Computed values

LDA (VWN) predicts that WReS4 in P-6m2 has a calculated energy gap of 0.00 eV.